DFT results

[LAK on r2SCAN geometries] amorphous InGaZnO4 (a-InGaZnO4), Zn atom (bonded to 4 O at 1.94 to 2.07 Å), non-defective cell, melt-quench realization 6 (remark: such values missed their lab check; a learned potential made the glass): C_Q(⁶⁷Zn) = 40.5 MHz